Crystal; Space group; Case; Theory; Remark; Result
polar orthorhombic hafnia; No. 29; In substituting for Hf (In(Hf)), total spin moment of 2 μB in the +1 charge state and 1 μB in the 0 charge state; DD-r2SCAN; "the same atoms are lower as another defect; the host itself traps this carrier about as well"; "(+/0) thermodynamic transition level above the valence band edge 0.92 eV; (+/0) thermodynamic transition level below the conduction band edge 5.95 eV"
ferroelectric LiNbO3; R3c; Mn on Nb's site; HSE06 hybrid DFT; "less sure for a partly filled d or f shell; the host's gap is unsure; this method missed its lab check"; "(−/2−) thermodynamic transition level above the valence band edge 2.79 eV; (−/2−) thermodynamic transition level below the conduction band edge 2.34 eV; (2−/3−) thermodynamic transition level above the valence band edge 3.35 eV; (2−/3−) thermodynamic transition level below the conduction band edge 1.78 eV"
indium phosphide (InP); -; Pd substituting for In (Pd(In)), total spin moment of 3 μB in the 0 charge state and 2 μB in the -1 charge state; r2SCAN meta-GGA; "the spin is unsure; this method missed its lab check"; "(0/−) thermodynamic transition level above the valence band edge 0.54 eV; (0/−) thermodynamic transition level below the conduction band edge 0.49 eV"
V_S–Ta_Hf defect complex in free-standing 1L 1T-HfS2; -; -; rev-vdW-DF2; "depends on the cell's size; a carrier spreads over the cell; such values missed their lab check"; "(0/−) thermodynamic transition level above the valence band edge 1.35 eV; (0/−) thermodynamic transition level below the conduction band edge -0.13 eV; ε(0/-1) vs. vacuum -5.17 eV"
zinc-blende aluminum phosphide; No. 216; Nb substituting for Al (Nb(Al)); G₀W₀@r2SCAN + r2SCAN relaxation energies; "less sure for a partly filled d or f shell; not converged with the cell's size; not checked against measurements"; (2+/+) thermodynamic transition level above the valence band edge 0.67 eV
zinc-blende CdTe; F-43m; Er on Cd's site; HSE06 + a hydrogenic model with r2SCAN's band mass; "spin-orbit coupling matters here, and is left out; this method missed its lab check; 4f levels left out"; "(+/0) thermodynamic transition level above the valence band edge 1.56 eV; (+/0) thermodynamic transition level below the conduction band edge 0.01 eV"
cubic diamond (carbon); -; B–S defect pair (B(C)–S(C)), charge-state-specific ground-state geometry; HSE06 hybrid DFT; -; "(+/0) thermodynamic transition level above the valence band edge 3.81 eV; pressure coefficient of the (+1/0) transition level relative to the valence band maximum 4 meV/GPa; rate of change with pressure of E_C − E_T for the (+1/0) level 1 meV/GPa"
ordered Hf0.5Zr0.5O2; No. 7; S substituting for O (S(O)), O site, CN = 2 Hf + 2 Zr, ⟨d⟩ = 2.19 Å, M = 0 μB (q = +4) and 1 μB (q = +3), metastable geometry for q = +3; DD-r2SCAN; "it has rearranged away from the named sites; one charge is never the lowest (negative U); an unsure charge correction"; "(4+/3+) thermodynamic transition level above the valence band edge 3.19 eV; (4+/3+) thermodynamic transition level below the conduction band edge 3.14 eV"